[DFT-r2SCAN] CuFTeZn in P4/nmm: density of electronic states g(E) within roughly 0.2 eV on either side of the Fermi level = 0.279 states/eV per atom
[AM05] LaPt₂ScZn in I4̄m2, +3% (001) biaxial strain: volume per atom = 20.8 Å³/atom
[DFT-r2SCAN] PRhSe in P2₁3 (remark: without LO-TO splitting): highest optical phonon frequency at Γ = 395 1/cm
[r2SCAN+rVV10] ordered Sn₀.₅Ge₀.₅S₀.₅Te₀.₂₅Se₀.₂₅ in Pm: electron band mass = 0.32 mₑ
[DFT-PBEsol] C₂Mo₃N₃Ta₂ in P6̄m2: frequency of the lowest Γ-point optical mode (negative values denote imaginary frequencies) = 90.64 1/cm, ρ_ph(300 K) in the ab plane = 22.84 μΩ cm, 300 K lattice-scattering resistivity along c = 84.79 μΩ cm, λ = 0.367, 300 K electron mean free path = 8.411 nm
[HISS] As₂Ga₅N₃ in R3m, at 2.5 GPa: computed VBM–CBM gap = 0.00 eV
[DFT-PBEsol] ordered Cs₀.₅Rb₀.₅LiHgSe₂ in Cmm2 (remark: without LO-TO splitting): highest optical phonon frequency at Γ = 353 1/cm
[DFT-HSE06] KSSeTl in Ima2 (remark: doubtful: it includes the strain energy of another functional's geometry): enthalpy of mixing ΔH_mix from the I4/mcm end members KTlSe₂ and KTlS₂ = 5.205 meV/atom
[DFT-HSE06] F₃KLi₂ in Immm (remark: doubtful): hole eff. mass (directional harmonic avg.) = 2.354 mₑ
[DFT-PBEsol] CGe₃SnV₃ in P3m1, using the SnSi₃CGe₃ cell parameters: density of electronic states g(E) within roughly 0.2 eV on either side of the Fermi level = 0.969 states/eV per atom, spin polarisation of the electronic states near the Fermi level = 20.12 %, maximum atom-resolved spin moment = 1.038 Bohr magnetons
[DFT-HSE06] O₂Te in C2, -1.5% (100) biaxial strain: computed VBM–CBM gap = 4.36 eV; vs lab value: unstrained O2Te (P41212): optical gap = 3.5 eV
[DFT-PBEsol] Ni₂Si₂Ta in I4/mmm (remark: without LO-TO splitting): highest optical phonon frequency at Γ = 564 1/cm